First-principles data

According to r2SCAN shifted to the HSE06 gap, Ag7Hf6F31 (R-3) has an onset of direct absorption at 1 per μm of 5.64 eV, a calculated onset above band gap of 0.81 eV, an onset of direct absorption at 10 per μm of 7.81 eV, a direct absorption at 589 nm of 0.00 per μm and an efficiency of an ideal solar cell 0.5 μm thick by direct absorption of 0.0 %.
At the r2SCAN shifted to the HSE06 gap + spin-orbit coupling level, BaPb2Br6 (P-31m) shows an onset of direct absorption at 1 per μm of 3.55 eV, a calculated onset above band gap of 0.21 eV, an onset of direct absorption at 10 per μm of 3.82 eV, a direct absorption at 589 nm of 0.00 per μm and an efficiency of an ideal solar cell 0.5 μm thick by direct absorption of 1.1 %.
At the r2SCAN shifted to the HSE06 gap level, Eu4B4O11F2 (C2/c) shows an onset of direct absorption at 1 per μm of 2.83 eV, a calculated onset above band gap of 0.02 eV, an onset of direct absorption at 10 per μm of 2.86 eV, a direct absorption at 589 nm of 0.00 per μm and an efficiency of an ideal solar cell 0.5 μm thick by direct absorption of 6.6 %.
According to r2SCAN shifted to the HSE06 gap, K2Na4Ge2O7 (P21) has an onset of direct absorption at 1 per μm of 5.14 eV, a calculated onset above band gap of 0.27 eV, an onset of direct absorption at 10 per μm of 5.73 eV, a direct absorption at 589 nm of 0.00 per μm and an efficiency of an ideal solar cell 0.5 μm thick by direct absorption of 0.0 %.
At the r2SCAN+rVV10 shifted to the HSE06 gap level, C10H9ClN2O4 (Pc) shows an onset of direct absorption at 1 per μm of 3.80 eV, a calculated onset above band gap of 0.08 eV, an onset of direct absorption at 10 per μm of 3.84 eV, a direct absorption at 589 nm of 0.00 per μm and an efficiency of an ideal solar cell 0.5 μm thick by direct absorption of 0.3 %.
At the r2SCAN shifted to the HSE06 gap level, Cu3In2(PO4)4 (P21/c) shows an onset of direct absorption at 1 per μm of 3.84 eV, a calculated onset above band gap of 0.10 eV, an onset of direct absorption at 10 per μm of 4.43 eV, a direct absorption at 589 nm of 0.00 per μm and an efficiency of an ideal solar cell 0.5 μm thick by direct absorption of 0.2 %.
According to r2SCAN+rVV10 shifted to the HSE06 gap, Mg3ZnBr8 (R-3m) has an onset of direct absorption at 1 per μm of 4.67 eV, a calculated onset above band gap of 0.14 eV, an onset of direct absorption at 10 per μm of 6.12 eV, a direct absorption at 589 nm of 0.00 per μm and an efficiency of an ideal solar cell 0.5 μm thick by direct absorption of 0.0 %.
According to r2SCAN shifted to the HSE06 gap, Na2BaSi2O6 (P21) has an onset of direct absorption at 1 per μm of 6.67 eV, a calculated onset above band gap of 0.60 eV, an onset of direct absorption at 10 per μm of 7.45 eV, a direct absorption at 589 nm of 0.00 per μm and an efficiency of an ideal solar cell 0.5 μm thick by direct absorption of 0.0 %.